{"compound": "cod adsorbed on Ru(0001)", "system": "cod: 1,5-cyclooctadiene", "method": "rev-vdW-DF2", "shortest bond from adsorbate C to surface Ru [Å]": 2.21, "shortest bond from adsorbate H to surface Ru [Å]": 1.84, "longest C-H bond length within the adsorbate [Å]": 1.19, "longest C-C bond length within the adsorbate [Å]": 1.53}